Computed values

Within DFT (r2SCAN), an O atom (bonded to 2 In and 2 Ga; 2.99 Å from the defect) at an O vacancy holding two H (charge +2; as one H on metal and a hydroxyl; the missing O was bonded to 3 In and 1 Zn; nearest metals In at 2.0 Å, In at 2.3 Å, In at 2.4 Å, Zn at 2.4 Å and Zn at 3.0 Å) in InGaZnO4 (amorphous) (remark: not checked against measurements; a learned potential made the glass; without the cell's charged background, about 0.2 eV higher per unit of positive charge; with the core hole its sign may differ) is found to have an initial-state O 1s binding-energy shift (relative to its element's mean in the defect-free film) of 0.24 eV and an initial-state O 1s binding-energy shift (relative to the same atom without the defect) of 0.12 eV.